Simulation summary

La3YLu2O9 in P3m1, -3% biaxial strain in the (10-10) plane
functional: r2SCAN
CBM effective mass: 1.82 m0

Na1 Se2 Sm1 in R-3m, rhombohedral
functional: PBEsol
net magnetization: 1.2 μB per atom

CdSc2O4 in P-42m
functional: PBEsol
orientationally averaged effective hole mass (harmonic average): 1.889 m0
Voigt–Reuss–Hill shear modulus: 21.89 GPa
VRH Young's modulus: 59.94 GPa
stiffness matrix element C11: 98.87 GPa
stiffness matrix element C12: 82.11 GPa

Ga3 Ni1 in P42/mnm, tetragonal
functional: SOGGA
computed Eg: 0.0 eV

Ge1 Si5 in C222, orthorhombic
functional: SG4
remark: doubtful: the gap is so narrow that the bands may be inverted
orientationally averaged effective hole mass (harmonic average): 0.204 m0

As1 H1 Mg1 Ra1 in P3m1, trigonal
functional: DD-RSH-CAM
computed Eg: 2.6 eV

ordered MnSe0.2Te0.8 in I-4m2, tetragonal
functional: MACE-MPA-0 (machine-learned potential)
remark: not the ground state
ΔHf: -0.2 eV per atom

CoAgNi4Al8 in P2/m
functional: MACE-MPA-0 (machine-learned potential)
frequency of the lowest Γ-point optical mode (negative values denote imaginary frequencies): 109.5 1/cm

CH6N3O4Re in P-1, triclinic, at p = 6 GPa
functional: r²SCAN-L
median optical excitation energy: 7.541 eV

Ge4 Ta2 Ti1 V4 Zr1 in Pmm2, orthorhombic
functional: r2SCAN
cell parameter a: 3.664 angstrom
cell length b: 7.108 angstrom
c: 7.143 angstrom
calculated density: 8.885 g cm⁻³
mean NN distance: 2.584 angstrom

Hf5 Mo1 Ni4 in P4/mmm, tetragonal, fixed Hf5MoRu4 cell
functional: PBEsol
stiffness matrix element C33: 184.3 GPa
stiffness matrix element C44: 42.74 GPa
Hill-averaged Poisson ratio: 0.352
longitudinal wave speed cL in a polycrystal: 3.976 km/s
shear sound speed (polycrystalline): 1.899 km/s
Debye temperature from elastic constants: 248.5 K

Ca2 Hf1 O6 Ti1 in I4/m, tetragonal, at p = 3 GPa
functional: PBEsol
remark: doubtful
orientationally averaged effective hole mass (harmonic average): 0.704 m0

LuBiAl2O6 in P4/mmm
functional: r2SCAN
atomic volume: 10 Å3/atom

Pd7Ge in Fm-3m
functional: r²SCAN+rVV10
atomic volume: 15 Å3/atom

Ga2PAs in P-4m2
functional: r2SCAN
frequency of the lowest Γ-point optical mode (negative values denote imaginary frequencies): 82.06 1/cm

S1 Sc4 Zr1 in C2/c, monoclinic
functional: MACE-MPA-0 (machine-learned potential)
frequency of the lowest Γ-point optical mode (negative values denote imaginary frequencies): 56.74 1/cm

In2 O5 Zn2 in P-3m1, trigonal
functional: TASK
CBM effective mass: 0.27 m0

Bi2 Fe1 O6 Sr1 in R3, rhombohedral, parallel spins
functional: HSE06
largest local magnetic moment (spin contribution): 4.177 Bohr magnetons

Fe1 Ge1 Ru1 Ti1 in F-43m, cubic
functional: RPA@r²SCAN
ΔHf: -0.5 eV per atom

Ca1 H1 P1 Zn1 in P63mc, hexagonal
functional: MS-B86bl
orientationally averaged effective hole mass (harmonic average): 0.443 m0

Co4 Fe8 Ga1 Ge3 in P-43m, cubic
functional: HSE06
atomic volume: 12 Å3/atom

BiAs2Te3 in P-3m1, +3.6% shear strain between [1-100] and [0001]
functional: r²SCAN+D3(BJ)
mean NN distance: 2.893 angstrom
distance from tellurium to the closest atom in its first coordination shell: 2.832 angstrom
d_max from Te to its first coordination shell: 3.237 angstrom

Al4 Fe2 Mn1 in R-3m, rhombohedral
functional: PET-OMat-S (machine-learned potential)
remark: not the ground state
ΔHf: -0.3 eV per atom

Ag2 Cd1 S1 Si1 Te3 in Cm, monoclinic, ordered Cm structure with 50% unlike-atom pairs
functional: CAM-B3LYP
remark: doubtful: it includes the strain energy of another functional's geometry
relative energy taking the Cm atomic ordering with 67% unlike-species pairs as zero: -8.331 meV atom⁻¹

Mg2Pb3S3Se2 in Imm2, +2% biaxial strain in the (001) plane, other dimensions held
functional: PET-OMAD-S (machine-learned potential)
energy relative to the unstrained structure: 7.021 meV atom⁻¹
⟨σ∥⟩ (tension positive): 2.245 GPa

anti-CdI2-type Ti2O
functional: r²SCAN+SOC
density of states within about 0.2 eV of the Fermi energy: 0.322 states/eV per atom

B1 NpS
functional: LDA
stiffness matrix element C12: 10.52 GPa
stiffness matrix element C44: 22.83 GPa
largest local magnetic moment (spin contribution): 3.131 Bohr magnetons
Hill-averaged Poisson ratio: 0.294
longitudinal wave speed cL in a polycrystal: 4.104 km/s
shear sound speed (polycrystalline): 2.216 km/s
measured: ordered moment = 0.9 μB (for Np, 4.2 K)

Co5 Ta4 V1 in P4/mmm, tetragonal
functional: MACE-MPA-0 (machine-learned potential)
atomic volume: 14 Å3/atom

Ba3 Hf1 Nb2 O9 in P-3m1, trigonal
functional: SevenNet-0 (machine-learned potential)
frequency of the lowest Γ-point optical mode (negative values denote imaginary frequencies): 86.38 1/cm

MnFe3CoNi3 in Imm2
functional: PBEsol
net magnetization: 1.4 μB per atom

Cu1 Fe1 S2 in I-4, tetragonal, +1.5% strain applied along the [001] axis
functional: PBEsol+DMFT
largest lasting magnetic moment of any d shell in the paramagnetic regime: 2.300 Bohr magnetons
largest equal-time local magnetic moment of any d shell: 2.711 Bohr magnetons

Cd7 Ir3 in Im-3m, cubic
functional: PBEsol
atomic volume: 20 Å3/atom